Calculated properties

Crystal & Space group & Case & Functional & Remark & Ionization potential [eV] \\
\hline
(010)-oriented Ag2GeTe3 surface & Cc & t_film = 20.0 Å & DFT-PBEsol & - & 4.81 \\
(11-20)-oriented GaBNP surface & P3m1 & t_film = 6.4 Å & DFT-PBEsol & - & 5.35 \\
(010)-oriented InAlBP3 surface & Imm2 & t_film = 9.2 Å & TASK & - & 4.83 \\
(010)-oriented Cs2AgCl7 surface & I4/mmm & t_film = 11.3 Å & HISS & - & 8.06 \\
(001)-oriented barium titanate surface & P2_1/m & t_film = 18.9 Å & DFT-r2SCAN & - & 5.37 \\
(001)-oriented scheelite yttrium niobate surface & - & t_film = 5.4 Å & r2SCAN+D3(BJ) & - & 7.57 \\
(100)-oriented In2GaAl2As5 surface & C2 & t_film = 13.9 Å & DFT-HSE06 & - & 4.98 \\
HfSnS4 & - & phosphorus substituting for sulfur (next to 1 Hf and 2 Sn) in a sheet, P doping level: 12.5% & DFT-r2SCAN & doubtful & 6.67 \\